Simulation summary

We ran B2GP-PLYP-D3(BJ)//ωB97X-D3(BJ) on the gas-phase dissociative electron attachment e⁻ + HfCpCl3 → HfCpCl2⁻ + Cl (remark: not checked against measurements; a ground state's spin is unsure) and found that its thermochemical threshold energy at 0 K is 4.33 eV.
When the gas-phase dissociative ionization e⁻ + ZnMe2 → ZnMe + CH3⁺ + 2 e⁻ is calculated with CCSD(T)//ωB97X-D3(BJ) (remark: not checked against measurements), the thermochemical threshold energy at 0 K is 13.04 eV.
We ran B2GP-PLYP-D3(BJ)//ωB97X-D3(BJ) on the gas-phase dissociative ionization e⁻ + HfCp2Cl → HfCp2 + Cl⁺ + 2 e⁻ (remark: not checked against measurements; a ground state's spin is unsure) and found that its thermochemical threshold energy at 0 K is 18.39 eV.
We ran CCSD(T)//ωB97X-D3(BJ) on the gas-phase ion-pair formation e⁻ + AlH(OEt) → AlH⁻ + OEt⁺ (rearranged) + e⁻ (remark: not checked against measurements) and found that its thermochemical threshold energy at 0 K is 9.55 eV.